Within HSE06, Li in an interstitial position complexed with an Y substitutional on Hf in monoclinic hafnium oxide (space group #14) (charge +1, spin 1/2, about C1 symmetry, nucleus: Hf with 7 O at 2.03 to 2.23 Å, 2.23 Å from the atom with the most spin) (remark: a lower, rearranged state exists; the isotropic part lacks core polarization) is found to have a smallest-magnitude principal value of the ¹⁷⁷Hf hyperfine tensor of -13.0 MHz, a ¹⁷⁷Hf A-tensor eigenvalue of intermediate magnitude of -13.8 MHz and a principal component of A(¹⁷⁷Hf) with the largest absolute value of -15.3 MHz.